Simulation summary

Crystal  Symmetry  System  Method  Remark  Result
Ta4Mo5  I4/mmm  -  HISS  -  D(E) averaged from about 0.4 eV below to about 0.4 eV above EF 0.531 states/eV per atom
VNbO4  I41/a  (001) surface, 7.6 Å film  r²SCAN+D3(BJ)-ATM  -  maximum local spin moment 1.574 μ_B
full-Heusler AlCo2Mn  -  substitutional vanadium on the Mn site, 1/8 substitution  PBEsol  -  D(E) averaged from about 0.4 eV below to about 0.4 eV above EF 0.570 states/eV per atom; spin polarization around the Fermi energy 72.78 %; net magnetic moment of the simulation cell (spin only) 30.01 μ_B; maximum local spin moment 2.700 μ_B
Co2Ge3Hf3  Cmcm, #63  -  PBEsol  -  ΔEf -0.72 eV atom⁻¹
O12V6W  R-3, #148  -  PBEsol  -  D(E) averaged from about 0.4 eV below to about 0.4 eV above EF 0.596 states/eV per atom; spin polarization around the Fermi energy 81.85 %; GH 76.84 GPa; Hill Young's modulus EH 207.0 GPa; elastic stiffness coefficient c11 305.7 GPa; elastic stiffness coefficient c12 195.8 GPa
Al4BaIr  Pmma, #51  -  LDA  -  D(E) averaged from about 0.4 eV below to about 0.4 eV above EF 0.354 states/eV per atom
La5AlSe8  I-4  neutral La vacancy (site 1 of 2), 28-atom cell, from the pure elements  SOGGA11  doubtful: it includes the strain energy of another functional's geometry  energy of formation 4.58 eV
Mo10W  C2/m, #12  -  EAM (force field)  -  average volume per atom 15.7 Å³/atom
YbBr2  Pnnm  (110) surface, 9.3 Å film  r²SCAN+D4  4f levels left out  electron affinity (EA) 2.73 eV
Co3Cu3Pt2  Pmmm, #47  neutral Co-on-Cu antisite (next to 4 Co, 4 Cu and 4 Pt), cell size N_atoms = 32  PBEsol  -  D(E) averaged from about 0.4 eV below to about 0.4 eV above EF 1.147 states/eV per atom; spin polarization around the Fermi energy -68.70 %; net magnetic moment of the simulation cell (spin only) 26.48 μ_B; maximum local spin moment 1.866 μ_B
Fe6Ge4Sc(0001) surface  R-3m, #166  t_film = 6.5 Å  r²SCAN+rVV10  not the ground state  workfunction 5.28 eV
FrLiNaP  Pmn2_1, #31  -  PBEsol  -  crystallographic density Dx 4.149 g cm⁻³; ⟨dNN⟩ 2.958 angstrom; lattice parameter a 4.691 angstrom; b-axis length 7.050 angstrom; lattice parameter c 6.873 angstrom; mean bond length at the Na site for 6-fold coordination 2.785 angstrom
Al4Ga2LaPd  P4/mmm, #123  -  HSE06  -  D(E) averaged from about 0.4 eV below to about 0.4 eV above EF 0.179 states/eV per atom
kesterite Cu2GeTe4Zn  -  substitutional Pt on the Zn site, 1/4 substitution  HSE06  doubtful: it includes the strain energy of another functional's geometry  substitutional energy 1.36 eV
GaAl3P3As  P3m1  (11-20) surface, 5.8 Å film  r2SCAN  -  theoretical smallest direct gap 1.516 eV
BeS2Se2Zn3(11-20) surface  R3m, #160  t_film = 3.8 Å  r²SCAN+D3(BJ)-ATM  -  theoretical smallest direct gap 3.492 eV